CsCl-type SiRu (Pm-3m) by RPBE (remark: doubtful: it includes the strain energy of another functional's geometry) → formation energy -0.55 eV per atom [observed: SiRu (phase not stated): formation enthalpy -67 kJ/mol (298 K)]
rhombohedral AlCdInS4 (R3m), ultrathin sheet, 1L by r2SCAN+D3(BJ) (remark: doubtful: it includes the strain energy of another functional's geometry) → formation energy -0.91 eV per atom
GaN (gallium nitride) by PBEsol+D3 → formation energy -0.59 eV per atom [observed: formation enthalpy -160 kJ/mol]
rhombohedral F2LuSe2Y (R-3m) by GGA-PBEsol (remark: doubtful: it includes the strain energy of another functional's geometry) → formation energy -2.85 eV per atom